At the r²SCAN+rVV10 level, (Zn, Ge)-codoped w-AlN with Zn on 12.5% and Ge on 12.5% of cation sites (σ = 0, monodomain, single SQS configuration, Al36Zn6Ge6N48) (remark: not checked against measurements) shows a stiffness coefficient C11 of 379 GPa, a stiffness coefficient C12 of 136 GPa, a stiffness coefficient C13 of 103 GPa, a stiffness coefficient C33 of 378 GPa and a stiffness coefficient C44 of 107 GPa.